Simulation summary

aluminum nitride, defect pair of a Si-on-Al substitution and a Ti-on-Al substitution, charge -1, spin 3/2, about C1 symmetry, nucleus: Al with 4 N at 1.82 to 1.91 Å, 3.32 Å from the atom with the most spin | HSE06 (remark: the isotropic part lacks core polarization) | smallest-magnitude principal component of A(²⁷Al): 8.67 MHz | ²⁷Al principal hyperfine constant A_ii (middle in magnitude): 8.80 MHz | largest-magnitude principal value of the ²⁷Al hyperfine tensor: 10.0 MHz